{"compound": "AuNiPd2", "space_group": "#123", "method": "MACE-MPA-0 (machine-learned potential)", "remark": "without LO-TO splitting", "highest phonon wavenumber at q = 0 (without LO–TO splitting) [1/cm]": 214}
{"compound": "Rb2GeClI2Br", "space_group": "Immm", "method": "r2SCAN", "volume [Å3/atom]": 38.0}
{"compound": "In2ZnLa3", "space_group": "#164", "method": "PBEsol", "C33 [GPa]": 97.49, "C44 [GPa]": 18.08, "Poisson's ratio (Hill)": 0.331, "vL (polycrystal) [km/s]": 3.351, "vt (polycrystal) [km/s]": 1.683, "Debye temperature from elastic constants [K]": 184.4}
{"compound": "IrLaGe", "space_group": "#194", "experiment": "IrLaGe (tI12 (LaPtSi), I41md): band gap = 0 eV (a metal, no gap)", "method": "mBEEF", "theoretical band-gap energy [eV]": 0.00}
{"compound": "Na3HClF", "space_group": "#12", "method": "PBEsol", "remark": "doubtful", "harmonic average of the effective mass of holes over crystal directions [m_0]": 2.228}
{"compound": "Ag3Mg4Ge", "space_group": "#166", "system": "(11-20) slab, 11.6 Å thick layer", "method": "HSE12s", "electronic DOS in a window of about ±0.2 eV centered on the Fermi energy [states/eV per atom]": 0.310}
{"compound": "La4Zn3Ga", "space_group": "R-3m", "system": "(11-20) surface, 7.8 Å film", "method": "HSE06", "theoretical band-gap energy [eV]": 0.00}
{"compound": "Ge6C", "space_group": "#160", "system": "neutral V_Ge (site 4 of 12), 42-atom cell, C-rich growth conditions", "method": "HSE06", "remark": "doubtful: it includes the strain energy of another functional's geometry", "formation energy [eV]": 2.70}
{"compound": "VOF", "space_group": "P41212", "method": "PBEsol", "volume [Å3/atom]": 10.7}
{"compound": "2H delafossite silver aluminate", "system": "Ga_Ag, on 1 of 8 sublattice sites", "experiment": "undoped AgAlO2 (orthorhombic β, Pna21): band gap = 2.95 eV", "method": "HSE03", "theoretical max. energy gap near EF [eV]": 0.597, "theoretical energy of the lowest unoccupied state relative to the highest occupied state [eV]": 0.597}
{"compound": "Nb5Ta5C2N3", "space_group": "#156", "method": "PBEsol", "K0 [GPa]": 263}
{"compound": "Zn2YBaGe2", "space_group": "#164", "system": "(11-20) slab, 6.4 Å thick layer", "method": "r2SCAN", "γ_surf [J m-2]": 0.97}
{"compound": "SnAlCuAg2", "space_group": "#42", "method": "N12", "remark": "doubtful: it includes the strain energy of another functional's geometry", "ΔH_mix relative to Ag2CuSn2 (I4/mmm) and Ag2CuAl2 (I4/mmm) [meV per atom]": 60.61}
{"compound": "MgScInS4", "space_group": "Imma", "system": "O substituting for S (next to 1 In, 1 Mg and 2 Sc), 1 in 16", "method": "DD-RSH-CAM", "theoretical max. energy gap near EF [eV]": 2.181, "theoretical energy of the lowest unoccupied state relative to the highest occupied state [eV]": 2.181}
{"compound": "CaCuF5", "space_group": "C2/c", "system": "Y substituting for Ca, 1 in 4", "method": "WC", "remark": "not the ground state; doubtful: it includes the strain energy of another functional's geometry", "substitutional energy [eV]": -4.39}
{"compound": "Sr2P", "space_group": "#166", "system": "(11-20) slab, 6.7 Å thick layer", "method": "HSE06", "WF [eV]": 2.40}
{"compound": "SiN2", "space_group": "#205", "system": "Be_N, on 1 of 32 sublattice sites", "method": "PBEsol", "theoretical max. energy gap near EF [eV]": 2.327, "theoretical energy of the lowest unoccupied state relative to the highest occupied state [eV]": 0.000}
{"compound": "strontium orthostannate", "space_group": "#138", "system": "P_Sn, on 1 of 4 sublattice sites", "method": "r2SCAN+D3(BJ)", "remark": "doubtful", "total spin moment ms of the cell [Bohr magnetons]": 0.374, "highest spin magnetic moment among all atomic sites [Bohr magnetons]": 0.076}
{"compound": "Na6AsPS8", "space_group": "Pm", "method": "r2SCANh", "reflectivity at 589 nm [%]": 10.12, "n(589 nm)": 1.933, "extinction coefficient at 589 nm": 0.000, "n(193 nm)": 2.173, "extinction coefficient at 193 nm": 0.931}
{"compound": "YSi3", "space_group": "#139", "method": "OFR2", "electronic DOS in a window of about ±0.4 eV centered on the Fermi energy [states/eV per atom]": 0.376}
{"compound": "AlSrBa2O", "space_group": "#123", "method": "HISS", "theoretical band-gap energy [eV]": 0.00}
{"compound": "AuRu4Sc5", "space_group": "#123", "system": "(101) slab, 9.4 Å thick layer", "method": "r2SCAN", "theoretical band-gap energy [eV]": 0.00}
{"compound": "CuAg5", "system": "(010) film, t_film ≈ 8 Å, surface ∥ parent {11-20}_hex, Au replacing the outermost Ag", "method": "PBEsol", "mean nearest-neighbour (NN) spacing [Å]": 2.647, "height difference Δz between the highest and lowest atoms [Å]": 7.057, "substituent–host NN distance in the slab [Å]": 2.583}
{"compound": "GaSn2CuO4", "space_group": "#12", "method": "PBEsol", "formation energy per atom [eV/atom]": -1.29}